Simulation summary

At the RPBE level, CuPd5Se8 (C2/m, No. 12) (slab: large) (remark: +4.16 eV on another face) shows an adsorption energy of OOH by RPBE of 4.42 eV.
According to RPBE, the (0001) face of CuNiSe2 (P3m1, No. 156) (slab: large) has an adsorption energy of OOH by RPBE of 3.78 eV.
At the RPBE level, Cu3TiSe4 (P-43m) (remark: relaxed again to a volume 11% larger than its try's) shows an adsorption energy of OOH by RPBE of 3.66 eV.
At the RPBE level, the (100) surface of Ni3Te4 (C2/m) shows an adsorption energy of OOH by RPBE of 4.38 eV.
According to RPBE, Pd6S (P-31c) (remark: +3.72 eV on another face) has an adsorption energy of OOH by RPBE of 4.18 eV.
At the RPBE level, the (010) surface of VAu5 (Cmmm) shows an adsorption energy of OOH by RPBE of 4.36 eV.